Simulation summary

r2SCAN ΔSCF on HSE06 geometries gives a Si atom (bonded to 1 O at 1.64 Å, 1 F at 1.66 Å and 2 Si at 2.33 Å; bonded to the added F; 1.3 Å into the Si from the interface) at a regular Si-Si bond with added F (charge +1; 1.2 Å into the Si from the interface) in a stack of nitrided SiO2 layer on (001)-oriented Si (remark: atoms' shifts narrowly missed their lab check; one small model of the interface; the frozen core made Si's shifts 12% too large in test molecules) a Si 2p BE shift (zero at the mean line inside defect-free Si) of 2.70 eV.